Computed values

formula  symmetry  theory  result
HfZn$_{22}$  Fd$\bar{3}$m, #227  DFT-r2SCAN  Hf 5d partial density of states at the Fermi level per eV per Hf atom 0.61; Zn 3d partial density of states at the Fermi level per eV per Zn atom 0.004
Sc$_{4}$IrAg$_{3}$  P4/mmm, #123  DFT-r2SCAN  Sc 3d partial density of states at the Fermi level per eV per Sc atom 0.82; Ir 5d partial density of states at the Fermi level per eV per Ir atom 0.66; Ag 4d partial density of states at the Fermi level per eV per Ag atom 0.077